{"formula": "BaCaP2", "sg": "P-6m2", "xc": "r2SCAN meta-GGA", "C44 [GPa]": 28.65, "VRH Poisson's ratio": 0.249, "aggregate compressional wave velocity V_P [km/s]": 4.972, "S-wave velocity of the polycrystalline material [km/s]": 2.873, "Debye temperature from elastic constants [K]": 308.6}
{"formula": "Ta2RuPdSn2", "sg": "No. 122", "xc": "HSE06 hybrid DFT", "C44 [GPa]": 82.54, "VRH Poisson's ratio": 0.313, "aggregate compressional wave velocity V_P [km/s]": 4.923, "S-wave velocity of the polycrystalline material [km/s]": 2.568, "Debye temperature from elastic constants [K]": 317.5}
{"formula": "ordered Al0.75Ga0.25N", "sg": "No. 121", "xc": "r2SCAN meta-GGA", "C44 [GPa]": 186.5, "VRH Poisson's ratio": 0.247, "estimated Vickers hardness (empirical correlation) [GPa]": 19.11, "aggregate compressional wave velocity V_P [km/s]": 9.669, "S-wave velocity of the polycrystalline material [km/s]": 5.606, "Debye temperature from elastic constants [K]": 841.8}
{"formula": "TiV3", "sg": "No. 129", "xc": "SevenNet-l3i5 (machine-learned potential)", "C44 [GPa]": 16.01, "VRH Poisson's ratio": 0.422}
{"formula": "PtAg3", "sg": "No. 187", "xc": "PET-MAD-S 1.6 (machine-learned potential)", "C44 [GPa]": 18.96, "VRH Poisson's ratio": 0.359}
{"formula": "CaAg2Ga2", "sg": "No. 129", "xc": "SevenNet-0 (machine-learned potential)", "C44 [GPa]": 7.22, "VRH Poisson's ratio": 0.442}
{"formula": "Sr3HfFe2O9", "sg": "No. 164", "xc": "SevenNet-0 (machine-learned potential)", "C44 [GPa]": 35.41, "VRH Poisson's ratio": 0.334, "aggregate compressional wave velocity V_P [km/s]": 5.189, "S-wave velocity of the polycrystalline material [km/s]": 2.593, "Debye temperature from elastic constants [K]": 371.7}
{"formula": "ScTa4Fe5", "sg": "No. 123", "xc": "PET-OMat-S (machine-learned potential)", "C44 [GPa]": 64.76, "VRH Poisson's ratio": 0.334, "aggregate compressional wave velocity V_P [km/s]": 4.758, "S-wave velocity of the polycrystalline material [km/s]": 2.378, "Debye temperature from elastic constants [K]": 325.5}
{"formula": "Mg4Zr5", "sg": "I4/mmm", "xc": "EAM (force field)", "C44 [GPa]": 54.63, "VRH Poisson's ratio": 0.353, "aggregate compressional wave velocity V_P [km/s]": 5.615, "S-wave velocity of the polycrystalline material [km/s]": 2.675, "Debye temperature from elastic constants [K]": 320.6}
{"formula": "TaFeGe", "sg": "P-62m", "xc": "SevenNet-0 (machine-learned potential)", "C44 [GPa]": 69.39, "VRH Poisson's ratio": 0.400, "aggregate compressional wave velocity V_P [km/s]": 4.537, "S-wave velocity of the polycrystalline material [km/s]": 1.853, "Debye temperature from elastic constants [K]": 257.4}
{"formula": "BaMgSe2O8", "sg": "R-3", "xc": "GGA-PBEsol", "C44 [GPa]": 34.39, "highest zone-center phonon frequency of the computed cell [cm^-1]": 866.3, "VRH Poisson's ratio": 0.250, "aggregate compressional wave velocity V_P [km/s]": 4.456, "S-wave velocity of the polycrystalline material [km/s]": 2.573, "Debye temperature from elastic constants [K]": 355.9}
{"formula": "BaRhPdSb2", "sg": "No. 129", "xc": "PET-MAD-S 1.6 (machine-learned potential)", "C44 [GPa]": 26.81, "VRH Poisson's ratio": 0.340, "aggregate compressional wave velocity V_P [km/s]": 3.880, "S-wave velocity of the polycrystalline material [km/s]": 1.908, "Debye temperature from elastic constants [K]": 222.1}
{"formula": "HfTiCu", "sg": "No. 129", "xc": "PET-MAD-S 1.6 (machine-learned potential)", "C44 [GPa]": 84.40, "VRH Poisson's ratio": 0.284, "aggregate compressional wave velocity V_P [km/s]": 4.453, "S-wave velocity of the polycrystalline material [km/s]": 2.446, "Debye temperature from elastic constants [K]": 317.1}
{"formula": "Co4Pt5Ni", "sg": "No. 123", "xc": "EAM (force field)", "C44 [GPa]": 94.76, "VRH Poisson's ratio": 0.372, "aggregate compressional wave velocity V_P [km/s]": 4.391, "S-wave velocity of the polycrystalline material [km/s]": 1.980, "Debye temperature from elastic constants [K]": 283.9}
{"formula": "BaPtGa", "sg": "No. 129", "xc": "SevenNet-l3i5 (machine-learned potential)", "C44 [GPa]": 16.53, "VRH Poisson's ratio": 0.399, "aggregate compressional wave velocity V_P [km/s]": 2.897, "S-wave velocity of the polycrystalline material [km/s]": 1.186, "Debye temperature from elastic constants [K]": 136.1}
{"formula": "RuPt2Au", "sg": "No. 166", "xc": "PET-OMAD-S (machine-learned potential)", "C44 [GPa]": 52.41, "VRH Poisson's ratio": 0.367, "aggregate compressional wave velocity V_P [km/s]": 4.215, "S-wave velocity of the polycrystalline material [km/s]": 1.935, "Debye temperature from elastic constants [K]": 263.0}